## Co-Ni-Ag-Al compound Co2NiAgAl4 [Cmmm, No. 65], neutral Ag on the Al site (AgAl), 32-atom cell
TM results
density of states within about 0.4 eV of the Fermi energy: 0.464 states/eV per atom